{"formula": "Mg₂ZrO₄", "sg": "P4₁22", "case": "(001) surface", "xc": "r2SCAN meta-GGA", "remark": "on (001), next to O and Zr", "barrier to splitting adsorbed H2 in r2SCAN [eV]": 0.44, "barrier to splitting gaseous H2 in r2SCAN [eV]": 0.311, "transition-state energy for splitting H2 in r2SCAN [eV]": 0.31}
{"formula": "PtZnSb", "sg": "F-43m", "xc": "r2SCAN meta-GGA", "density [g/cm³]": 10.69, "energy above competing phases [meV/atom]": 55, "cohesive energy [eV/atom]": 3.70, "states at Fermi level [per eV per atom]": 0.33}
{"formula": "LaTaSi₃", "sg": "P6₃/mmc", "xc": "r2SCAN meta-GGA", "remark": "+2.03 eV on another face", "adsorption energy of H less that of S by r2SCAN [eV]": 1.41}
{"formula": "Bi₂W₃O₁₀(TeO₃)₂", "sg": "C2/c", "case": "Te-site Sb", "xc": "the study of a defect in HSE06 (with r2SCAN's lattice and size correction)", "defect's donor level by HSE06, below the conduction-band bottom [eV]": 2.89, "defect's acceptor level by HSE06, above the valence-band top [eV]": 1.44, "defect's deepest level by HSE06, from the nearer band edge [eV]": 1.44}
{"formula": "Mg7ZnSc16O32", "sg": "P-43m", "xc": "r2SCAN0", "density [g/cm³]": 3.69, "energy above competing phases [meV/atom]": 49}
{"formula": "MgAl6O10", "sg": "Cm", "case": "(001) surface", "xc": "r2SCAN meta-GGA", "surface energy [J/m2]": 1.45}
{"formula": "YZr₄N₄", "sg": "I4/m", "xc": "r2SCAN meta-GGA", "formation energy [eV/atom]": -1.74}
{"formula": "CdAlSbTe", "sg": "R3m", "xc": "r2SCANh", "formation energy [eV/atom]": -0.44}
{"formula": "GeTe₂ (germanium ditelluride)", "sg": "P-3m1", "xc": "r2SCAN+rVV10", "shear modulus [GPa]": 10, "Young's modulus [GPa]": 28}
{"formula": "Mg₂TeO₅", "sg": "C2/c", "xc": "r2SCAN meta-GGA", "theoretical band gap [eV]": 3.30}
{"formula": "diindium pentatelluride(II)", "xc": "HSE06 hybrid DFT", "theoretical least direct gap [eV]": 1.58, "theoretical band gap with spin-orbit coupling [eV]": 1.30}
{"formula": "Ni₇RhO₁₆", "sg": "P-3m1", "xc": "r2SCAN+U+rVV10", "volume [Å³/atom]": 9.8}
{"formula": "Hg₇Cd₈AuTe₈S₈", "sg": "P1", "xc": "r2SCAN+rVV10", "formation energy [eV/atom]": -0.37}
{"formula": "Heusler Co₂MnGe", "expt.": "saturation moment per atom 1.27 μB (low temperature compared to Tc, SQUID magnetometry)", "xc": "r2SCAN meta-GGA", "magnetic moment [μB/atom]": 1.25}
{"formula": "rock-salt scandium arsenide", "sg": "Fm-3m", "case": "(100) surface", "xc": "DFT (PBEsol)", "surface energy [J/m2]": 0.79}
{"formula": "Mg₁₆Sn₁₅GeO₄₈", "sg": "R3", "xc": "r2SCANh", "formation energy [eV/atom]": -2.31}
{"formula": "Sc₄Sb₃Te", "sg": "Cmmm", "xc": "r2SCAN+rVV10", "remark": "100% if the elements aren't told apart", "share of the equilibrium shape on its main form of face [%]": 68}
{"formula": "Zr2CdN", "sg": "P63/mmc", "xc": "r2SCAN meta-GGA", "surface energy of the lowest termination of the easiest face [J/m²]": 0.91, "work function of the lowest termination of the easiest face [eV]": 4.31}
{"formula": "AgZnGaS₃", "sg": "Cm", "xc": "DD-r2SCANH with spin-orbit coupling", "theoretical band gap [eV]": 2.33}
{"formula": "LaScTeO6", "sg": "P-31c", "xc": "HSE06 hybrid DFT", "complexity factor of the electrons in HSE06": 0.9, "electron mass in HSE06, in the lightest direction [mₑ]": 0.72, "electron mass in HSE06, in the heaviest direction [mₑ]": 1.44, "least vertical distance from the electrons' band to the next, near its edge, in HSE06 [eV]": 0.15, "assured complexity factor of the electrons in HSE06": 0.9, "assured density-of-states mass of the electrons in HSE06 [mₑ]": 0.79}
{"formula": "V₂TcRu", "sg": "Fm-3m", "xc": "r2SCAN meta-GGA", "shear modulus [GPa]": 127, "Young's modulus [GPa]": 327}
{"formula": "MgIrGe", "sg": "Pnma", "xc": "r2SCAN meta-GGA", "formation energy [eV/atom]": -0.54}
{"formula": "RbSmGeSe₄", "sg": "P2₁2₁2₁", "xc": "r2SCAN+rVV10", "formation energy [eV/atom]": -1.34}
{"formula": "tetragonal SrSnO3", "sg": "I4/mcm", "case": "(100) surface", "xc": "r2SCAN meta-GGA", "surface energy [J/m2]": 1.36}
{"formula": "alpha-calcium pentafluoroaluminate", "xc": "HSEsol", "magnetic moment [μB/atom]": 0.00}
{"formula": "ZrNiBC", "sg": "P4/nmm", "xc": "r2SCAN meta-GGA", "density [g/cm³]": 6.73, "energy above competing phases [meV/atom]": -14, "cohesive energy [eV/atom]": 6.74, "states at Fermi level [per eV per atom]": 0.48}
{"formula": "stannite-type copper magnesium tin sulfide", "case": "(001) surface", "xc": "r2SCAN+rVV10", "remark": "may be polar", "surface energy [J/m2]": 1.25}
{"formula": "InS", "sg": "Pnnm", "xc": "r2SCAN meta-GGA", "remark": "no self-trapped carrier was found", "hole self-trapping energy [eV]": 0.00}
{"formula": "Sr3IrO6", "sg": "P21/c", "xc": "r2SCAN+rVV10", "bulk modulus [GPa]": 119}
{"formula": "PaZrCo", "sg": "P4/mbm", "case": "(112) surface, spin-paired calculation", "xc": "r2SCAN meta-GGA", "work function [eV]": 3.48}
{"formula": "YZr₂N₃", "sg": "P-3m1", "xc": "r2SCAN meta-GGA", "formation energy [eV/atom]": -1.96}
{"formula": "Cs₂MgCl₄", "sg": "I4/mmm", "xc": "HSE06 hybrid DFT", "theoretical band gap [eV]": 6.23}